Calculated properties

Q: What does DFT-r2SCAN give for Ag segregated at the Σ7 (21-30)[0001] symmetric tilt grain boundary in hcp Ru (energetically preferred site, 0.61 nm² of boundary area per solute atom)?
A: The minimum Ag-Ru distance from the solute is 2.72 Å, the q_Bader of the Ag solute is -0.02 e and the Voronoi volume of the Ag solute is 17.4 Å³.